Relaxed structures from a DFT study of Ruddlesden-Popper Sr4Hf3O10; (001) film at 0% biaxial strain

They can include metastable forms, forms that only their symmetry keeps from distorting, and reference structures, such as a clean host or a free molecule. Many lattices were held, and may come from another functional. Learned potentials proposed many of the starting structures, and made any amorphous part.

A crystal, started in the Ruddlesden–Popper n = 3 structure (Sr4Hf3O10), loosely relaxed in PBEsol while clamped as a (001) film:
{"group": "Pc", "cell": {"a": 14.723, "b": 5.768, "c": 5.768, "beta": 101.15}, "sites": [["Hf", "2a", 0.2815, 0.2506, 0.6524], ["Hf", "2a", 0.715, 0.2488, 0.3624], ["Hf", "2a", 0.9981, 0.2491, 0.498], ["O", "2a", 0.0175, 0.0357, 0.7959], ["O", "2a", 0.139, 0.3159, 0.5695], ["O", "2a", 0.2622, 0.0309, 0.3576], ["O", "2a", 0.2977, 0.4661, 0.9405], ["O", "2a", 0.4224, 0.1896, 0.6969], ["O", "2a", 0.5742, 0.3115, 0.2733], ["O", "2a", 0.698, 0.0354, 0.6388], ["O", "2a", 0.7358, 0.466, 0.0876], ["O", "2a", 0.8573, 0.1811, 0.4487], ["O", "2a", 0.9786, 0.4635, 0.204], ["Sr", "2a", 0.1381, 0.2501, 0.0789], ["Sr", "2a", 0.4098, 0.2393, 0.2388], ["Sr", "2a", 0.5864, 0.2607, 0.8252], ["Sr", "2a", 0.8582, 0.2538, 0.903]]}

A crystal, started in the Ruddlesden–Popper n = 3 structure (Sr4Hf3O10), relaxed in PBEsol while clamped as a (001) film:
{"group": "P2_1/c", "cell": {"a": 14.716, "b": 5.768, "c": 5.768, "beta": 100.89}, "sites": [["Hf", "2c", 0, 0, 0.5], ["Hf", "4e", 0.2829, 0.5015, 0.1369], ["O", "4e", 0.0207, 0.2143, 0.2241], ["O", "4e", 0.1407, 0.5701, 0.0844], ["O", "4e", 0.2623, 0.2164, 0.3424], ["O", "4e", 0.3001, 0.7162, 0.4286], ["O", "4e", 0.4237, 0.0617, 0.6881], ["Sr", "4e", 0.14, 0.0042, 0.0394], ["Sr", "4e", 0.4113, 0.0112, 0.2232]]}

A crystal, started in the Ruddlesden–Popper n = 3 structure (Sr4Hf3O10), relaxed in r2SCAN+rVV10 while clamped as a (001) film:
{"group": "P2_1/c", "cell": {"a": 14.763, "b": 5.769, "c": 5.769, "beta": 100.94}, "sites": [["Hf", "2c", 0, 0, 0.5], ["Hf", "4e", 0.2826, 0.5014, 0.137], ["O", "4e", 0.0193, 0.2144, 0.2236], ["O", "4e", 0.1405, 0.5656, 0.0823], ["O", "4e", 0.2633, 0.2182, 0.3455], ["O", "4e", 0.2982, 0.7181, 0.4264], ["O", "4e", 0.4235, 0.0566, 0.6937], ["Sr", "4e", 0.1399, 0.0033, 0.0428], ["Sr", "4e", 0.4111, 0.0101, 0.2192]]}

A crystal, started in the Ruddlesden–Popper n = 3 structure (Sr4Hf3O10), relaxed in LDA while clamped as a (001) film:
{"group": "P2_1/c", "cell": {"a": 14.583, "b": 5.719, "c": 5.719, "beta": 100.85}, "sites": [["Hf", "2c", 0, 0, 0.5], ["Hf", "4e", 0.2829, 0.5015, 0.1362], ["O", "4e", 0.0216, 0.213, 0.2232], ["O", "4e", 0.1407, 0.5728, 0.0853], ["O", "4e", 0.2615, 0.2151, 0.34], ["O", "4e", 0.3007, 0.7147, 0.4296], ["O", "4e", 0.4239, 0.0634, 0.6863], ["Sr", "4e", 0.1401, 0.0048, 0.0369], ["Sr", "4e", 0.4115, 0.0107, 0.224]]}
